Computed values

1. ZrCl4 (P21/c): r²SCAN+rVV10 density 2.96 g/cm^3, formation energy ΔE<sub>cp</sub> relative to the most competing phases 75 meV per atom, atomization energy per atom 4.33 eV/atom [experiment: ZrCl4 (P2/c): cohesive energy = 4.28 eV per atom (heats of formation); ZrCl4 (monoclinic, P2/c): density = 2.803 g/cm³ (288 K)]